Formula & Symmetry & System & Theory & Result \\
\hline
tetragonal La1 Pt3 Sn1 & P4mm & - & DFT (r2SCAN) & resistivity–mean free path product along the worst axis 19.8 ×10⁻¹⁶ Ω m² \\
BaAu2SnBi & I-4m2 & - & r²SCAN+rVV10 & compression modulus 67 GPa \\
tetragonal Al1 Ga2 La1 Pd1 & I-4m2 & - & DFT (r2SCAN) & formation energy from the elements -0.77 eV per atom \\
K4PdAs2S8 & P-1 & - & r²SCAN+rVV10 & 45 component of the elastic stiffness tensor in Voigt notation 1.1 GPa; 46 component of the elastic stiffness tensor in Voigt notation 0.6 GPa; 56 component of the elastic stiffness tensor in Voigt notation -2.7 GPa \\
trigonal Ag1 Cl9 Mg2 Rb3 & P-3m1 & - & r²SCAN+rVV10 & magnetisation μ_0M 0.031 T; spin polarisation P(E_F) -100 % \\
tetragonal Ca2 Pd5 Sc1 Zn2 & P4/mbm & - & DFT (r2SCAN) & absolute value of the nuclear quadrupole coupling constant of scandium 14.2 MHz; highest NQR transition frequency for Sc 3.05 MHz; main component V_zz of the EFG tensor at Zn -4.22 ×10²¹ V/m²; EFG asymmetry (Zn) 0.01; absolute value of the nuclear quadrupole coupling constant of zinc 12.4 MHz; highest NQR transition frequency for Zn 3.73 MHz \\
tetragonal Co1 Ga1 Ir1 Nb1 & I-4m2 & 193Ir Mössbauer resonance & DFT (r2SCAN) & isomeric shift of iridium referred to Ir metal 0.68 mm/s \\
orthorhombic Ba1 S2 Se1 Ti1 & C2221 & - & DFT (r2SCAN) & Ba 5d contribution to N(E_F) in states per eV per Ba atom 0.001; Ti 3d contribution to N(E_F) in states per eV per Ti atom 0.012; Se 4p contribution to N(E_F) in states per eV per Se atom 0.020; S 3p contribution to N(E_F) in states per eV per S atom 0.012 \\
Nb2PdTe6 & C2/m & - & r²SCAN+rVV10 & Te 5p electron count per atom (filled states) 4.1; normalized first moment of the occupied Te 5p projected density of states about E_F -3.02 eV \\
C13H11IN2O4S & P-1 & - & r²SCAN+rVV10 & volume per atom 10.8 Å3/atom \\
tetragonal Co1 Pt3 Sc4 & I4/mmm & - & DFT (r2SCAN) & compression modulus 133 GPa \\
La7CoAu2 & C2/c & - & DFT (r2SCAN) & Au 5d electron count per atom (filled states) 9.5; normalized first moment of the occupied Au 5d projected density of states about E_F -4.74 eV \\
rhombohedral Ag1 Pt3 Y4 & R-3m & - & DFT (r2SCAN) & real permittivity ε′ at 633 nm -3.5; ε″(633 nm) 7.3 \\
monoclinic Au2 Bi5 Sr5 & C2/m & - & r²SCAN+rVV10 & shear modulus G 17.1 GPa; elastic modulus 44.9 GPa; Poisson's ratio (μ) 0.31; crystal density 7.96 g/cc; modulus of hydrostatic compression 38.2 GPa; Ranganathan–Ostoja-Starzewski anisotropy index 1.6 \\
orthorhombic B7 Fe1 Sc3 & Cmcm & - & DFT (r2SCAN) & bare plasma frequency ω_pl 2.12 eV; root mean square (RMS) electron velocity on the Fermi surface 2.75 ×10⁵ m/s; ρ_0λ product 33.1 ×10⁻¹⁶ Ω m²; lowest plasma frequency ω_p 1.85 eV; largest principal plasma frequency 2.48 eV; ρλ along the most favorable axis 23.8 ×10⁻¹⁶ Ω m² \\
tetragonal Al2 Au1 Rh1 & P4/mmm & - & DFT (r2SCAN) & main component V_zz of the EFG tensor at Rh 2.79 ×10²¹ V/m²; EFG asymmetry (Rh) 0.00; main component V_zz of the EFG tensor at Al 0.30 ×10²¹ V/m²; EFG asymmetry (Al) 0.00; absolute value of the nuclear quadrupole coupling constant of aluminum 1.07 MHz; highest NQR transition frequency for Al 0.320 MHz \\
FeO(SO4) & C2/c & - & r²SCAN+U & electron effective mass m* 3.70 m_0 \\
triclinic Cl8 Li2 Pu1 Sr1 & P-1 & - & r²SCAN+U & magnetisation μ_0M 0.14 T \\
YIn7 & Fm-3m & - & DFT (r2SCAN) & volume per atom 25.7 Å3/atom \\
rhombohedral Ba2 Li2 O6 Te1 & R-3m & - & DFT (r2SCAN) & in-plane (ab) hole effective mass 2.1 m_0; effective mass of holes in the c direction 3.9 m_0 \\
tetragonal La1 Sn2 Zn2 & I4/mmm & - & DFT (r2SCAN) & mean Bader effective charge Q_B of La 1.50 e; mean Bader effective charge Q_B of Zn -0.24 e; mean Bader effective charge Q_B of Sn -0.52 e \\
hexagonal Hf1 N2 Ti1 & P63/mmc & - & DFT (r2SCAN) & Q_LSP (−ε′/ε″) at 633 nm 0.35; opaque-surface solar absorptance α_sol 41 %; VLT (10 nm film) 22 %; spectral extent of optical hyperbolicity 0.00 eV; ⟨ε_2^inter⟩ (800–2500 nm) 28 \\
orthorhombic Ce3 N2 O1 & Immm & - & DFT (r2SCAN) & minimum cerium–nitrogen bond distance d_min 2.50 Å; minimum cerium–oxygen bond distance d_min 2.53 Å \\
orthorhombic Na2 O2 Pb1 & Pbcn & - & DFT (r2SCAN) & formation energy from the elements -1.45 eV per atom \\